Computed values

Formula, System, Theory, Remark, Elastic constant C44 [GPa], Elastic constant C55 [GPa], Elastic constant C66 [GPa]
"oxygen-deficient ferroelectric o-phase ZrO₂ (Pca2_1), uncompensated, O-site vacancy fraction 3.12%", "Zr₃₂O₆₂ supercell, +2% biaxial strain in the (001) film plane, monodomain, long axis in direction 1 and fluorite-referenced polarization in direction 3", LDA, not checked against measurements, 83, 84, 114
polar orthorhombic (Pca21) HfO₂ with Co on 3.12% of the cation sites and compensating vacancies on 1.56% of the O sites, "0 GPa, Hf₃₁CoO₆₃ quasirandom supercell, single configuration, single domain, 1-axis on the long axis, 3-axis on the polarization vector as defined from cubic fluorite", r2SCAN+rVV10, not checked against measurements, 91, 90, 130
"ZrO₂:Si (polar orthorhombic, Pca2_1) with Si on 3.12% of cation sites and 3.12% of O sites vacant, the vacancies uncompensated", "0 GPa, Zr₃₁SiO₆₂ quasirandom supercell, single configuration, single domain, 1-axis on the long axis, 3-axis on the polarization vector as defined from cubic fluorite", r2SCAN, not checked against measurements, 80, 73, 103
polar Pca2₁ Hf₀.₅Zr₀.₅O₂ with cation-site fractions of 3.12% In and 3.12% Ta, "0 GPa, Hf₁₅Zr₁₅InTaO₆₄ quasirandom supercell, single configuration, single domain, 1-axis on the long axis, 3-axis on the polarization vector as defined from cubic fluorite", r2SCAN+rVV10, not checked against measurements, 92, 92, 132
polar orthorhombic (Pca21) ZrO₂ with Sn on 3.12% of the cation sites, "0 GPa, Zr₃₁SnO₆₄ quasirandom supercell, single configuration, single domain, 1-axis on the long axis, 3-axis on the polarization vector as defined from cubic fluorite", PBEsol, not checked against measurements, 82, 81, 119
polar orthorhombic (Pca21) HfO₂ with C on 3.12% of the cation sites, "0 GPa, Hf₃₁CO₆₄ quasirandom supercell, single configuration, single domain, 1-axis on the long axis, 3-axis on the polarization vector as defined from cubic fluorite", PBEsol, not checked against measurements, 83, 84, 120
polar Pca2₁ ZrO₂ with cation-site fractions of 9.38% Al and 9.38% V, "0 GPa, Zr₂₆Al₃V₃O₆₄ quasirandom supercell, single configuration, single domain, 1-axis on the long axis, 3-axis on the polarization vector as defined from cubic fluorite", r2SCAN+rVV10, not checked against measurements; the polar phase is strongly distorted, 66, 36, 71
"polar orthorhombic (Pca21) ZrO₂ with Y on 6.25% of the cation sites and compensating vacancies on 1.56% of the O sites, with the dopants filling adjacent cation planes in turn, normal to the polar phase's b axis", "at zero stress, Zr₃₀Y₂O₆₃ supercell without domain walls, tensor axes: 1 long axis, 3 along P (P = 0 in fluorite)", r2SCAN+rVV10, not checked against measurements, 82, 76, 112
polar orthorhombic (Pca21) ZrO2 with Al on 12.5% of the cation sites and F on 6.25% of the anion sites, "stress-free, one quasi-random Zr28Al4O60F4 cell, single domain, axis 1 the long one and 3 along the polarization as counted from fluorite", r2SCAN, not checked against measurements; the polar phase is strongly distorted; a more distorted form of the stress-free polar phase is lower, 69, 16, 65
polar orthorhombic (Pca21) HfO₂ with Mg on 3.12% of the cation sites and compensating vacancies on 1.56% of the O sites, "(111) film, -2% biaxial strain, Hf₃₁MgO₆₃ SQS cell, single domain, axis 1 = long axis, axis 3 ∥ P (fluorite reference)", r2SCAN, not checked against measurements, 93, 94, 133
polar Pca2₁ ZrO₂ with cation-site fractions of 6.25% Ca and 6.25% W, "0 GPa, Zr₂₈Ca₂W₂O₆₄ quasirandom supercell, single configuration, single domain, 1-axis on the long axis, 3-axis on the polarization vector as defined from cubic fluorite", HSE06, not checked against measurements, 82, 68, 107
polar orthorhombic (Pca21) Hf₀.₇₅Zr₀.₂₅O₂ with Ba on 3.12% of the cation sites and compensating vacancies on 1.56% of the O sites, "0 GPa, Hf₂₃Zr₈BaO₆₃ quasirandom supercell, single configuration, single domain, 1-axis on the long axis, 3-axis on the polarization vector as defined from cubic fluorite", r2SCAN, not checked against measurements, 90, 83, 118
polar orthorhombic (Pca21) ZrO₂ with Ba on 9.38% of the cation sites and compensating vacancies on 4.69% of the O sites, "0 GPa, Zr₂₉Ba₃O₆₁ quasirandom supercell, single configuration, single domain, 1-axis on the long axis, 3-axis on the polarization vector as defined from cubic fluorite", HSE06, not checked against measurements; the polar phase is strongly distorted, 70, 48, 55
polar orthorhombic (Pca21) HfO₂ with Er on 6.25% of the cation sites and compensating vacancies on 1.56% of the O sites, "(001) film, -2% biaxial strain, Hf₃₀Er₂O₆₃ SQS cell, single domain, axis 1 = long axis, axis 3 ∥ P (fluorite reference)", PBEsol, not checked against measurements, 88, 91, 134
"HfO₂, polar orthorhombic phase (Pca21)", "(111) film, +1% biaxial strain, single domain, axis 1 = long axis, axis 3 ∥ P (fluorite reference)", r2SCAN, not checked against measurements, 94, 85, 129
polar orthorhombic (Pca21) Hf₀.₅Zr₀.₅O₂ with Al on 6.25% of the cation sites and compensating vacancies on 1.56% of the O sites, "(111) film, +2% biaxial strain, Hf₁₅Zr₁₅Al₂O₆₃ SQS cell, single domain, axis 1 = long axis, axis 3 ∥ P (fluorite reference)", r2SCAN, not checked against measurements, 70, 12, 83
polar orthorhombic (Pca21) Hf0.5Zr0.5O2 with Si on 3.12% of the cation sites and uncompensated vacancies on 3.12% of the O sites, "stress-free, one quasi-random Zr16Hf15SiO62 cell, single domain, axis 1 the long one and 3 along the polarization as counted from fluorite", r2SCAN, not checked against measurements, 83, 84, 112
polar orthorhombic (Pca21) ZrO₂ with Mn on 6.25% of the cation sites and compensating vacancies on 3.12% of the O sites, "0 GPa, Zr₃₀Mn₂O₆₂ quasirandom supercell, single configuration, single domain, 1-axis on the long axis, 3-axis on the polarization vector as defined from cubic fluorite", r2SCAN, not checked against measurements, 73, 68, 100
orthorhombic Pca2_1 ZrO₂ with La and Y on 3.12% and 3.12% of the cation sites and compensating V_O on 1.56% of the O sites, "0 GPa, Zr₃₀LaYO₆₃ quasirandom supercell, single configuration, single domain, 1-axis on the long axis, 3-axis on the polarization vector as defined from cubic fluorite", LDA, not checked against measurements, 82, 84, 115
polar orthorhombic (Pca21) ZrO2 with Ba on 3.12% of the cation sites and compensating vacancies on 1.56% of the O sites, "(111) film at +1% biaxial strain, one quasi-random Zr31BaO63 cell, single domain, axis 1 the long one and 3 along the polarization as counted from fluorite", r2SCAN+rVV10, not checked against measurements, 82, 75, 106
polar o-phase of Hf₀.₅Zr₀.₅O₂ (space group Pca2_1) doped with V at 12.5% of cation sites and charge-balanced by vacancies on 3.12% of cation sites, "0 GPa, Zr₁₄Hf₁₃V₄O₆₄ quasirandom supercell, single configuration, single domain, 1-axis on the long axis, 3-axis on the polarization vector as defined from cubic fluorite", LDA, not checked against measurements, 57, 61, 84
polar orthorhombic (Pca21) Hf0.5Zr0.5O2 with Ti on 6.25% of the cation sites, "(111) film at -2% biaxial strain, one quasi-random Hf15Zr15Ti2O64 cell, single domain, axis 1 the long one and 3 along the polarization as counted from fluorite", PBEsol, not checked against measurements, 87, 95, 134
orthorhombic Pca2_1 Hf₀.₅Zr₀.₅O₂ with Al and Si on 12.5% and 6.25% of the cation sites and compensating V_O on 3.12% of the O sites, "0 GPa, Hf₁₃Zr₁₃Al₄Si₂O₆₂ quasirandom supercell, single configuration, single domain, 1-axis on the long axis, 3-axis on the polarization vector as defined from cubic fluorite", r2SCAN+rVV10, not checked against measurements; the polar phase is strongly distorted, 56, 21, 86
"polar orthorhombic (Pca21) HfO2 with Zr on 50% of the cation sites, with the dopants filling adjacent cation planes in turn, normal to the polar phase's c axis", "stress-free, Hf16Zr16O64 cell, single domain, axis 1 the long one and 3 along the polarization as counted from fluorite", HSE06, not checked against measurements, 95, 88, 130
polar orthorhombic (Pca21) ZrO₂ with Ge on 6.25% of the cation sites, "(111) film, 0% biaxial strain, Zr₃₀Ge₂O₆₄ SQS cell, single domain, axis 1 = long axis, axis 3 ∥ P (fluorite reference)", PBEsol, not checked against measurements, 76, 63, 100
polar Pca2₁ Hf₀.₅Zr₀.₅O₂ with cation-site fractions of 6.25% Ca and 12.5% Nb, "0 GPa, Hf₁₃Zr₁₃Nb₄Ca₂O₆₄ quasirandom supercell, single configuration, single domain, 1-axis on the long axis, 3-axis on the polarization vector as defined from cubic fluorite", HSE06, not checked against measurements, 83, 72, 115
polar orthorhombic (Pca21) HfO₂ with Ca on 3.12% of the cation sites and compensating vacancies on 1.56% of the O sites, "(001) film, -1% biaxial strain, Hf₃₁CaO₆₃ SQS cell, single domain, axis 1 = long axis, axis 3 ∥ P (fluorite reference)", r2SCAN+rVV10, not checked against measurements, 96, 96, 137
polar Pca2₁ HfO₂ with cation-site fractions of 3.12% Ba and 6.25% Nb, "0 GPa, Hf₂₉Nb₂BaO₆₄ quasirandom supercell, single configuration, single domain, 1-axis on the long axis, 3-axis on the polarization vector as defined from cubic fluorite", r2SCAN+rVV10, not checked against measurements, 92, 92, 130
polar orthorhombic (Pca21) Hf₀.₅Zr₀.₅O₂ with Sr on 3.12% of the cation sites and compensating vacancies on 1.56% of the O sites, "(111) film, +2% biaxial strain, Zr₁₆Hf₁₅SrO₆₃ SQS cell, single domain, axis 1 = long axis, axis 3 ∥ P (fluorite reference)", PBEsol, not checked against measurements, 75, 62, 96
polar Pca2₁ HfO₂ with anion-site N at 6.25% and charge-compensating O vacancies at 3.12% of the O sites, "at zero stress, Hf₃₂O₅₈N₄ supercell without domain walls, tensor axes: 1 long axis, 3 along P (P = 0 in fluorite)", PBEsol, not checked against measurements, 77, 79, 107
polar orthorhombic (Pca21) ZrO₂ with Ti on 6.25% of the cation sites, "(001) film, -1% biaxial strain, Zr₃₀Ti₂O₆₄ SQS cell, single domain, axis 1 = long axis, axis 3 ∥ P (fluorite reference)", LDA, not checked against measurements, 86, 95, 138
polar orthorhombic (Pca21) Hf₀.₅Zr₀.₅O₂ with Ba on 3.12% of the cation sites and compensating vacancies on 1.56% of the O sites, "(001) film, -3% biaxial strain, Zr₁₆Hf₁₅BaO₆₃ SQS cell, single domain, axis 1 = long axis, axis 3 ∥ P (fluorite reference)", LDA, not checked against measurements, 92, 101, 144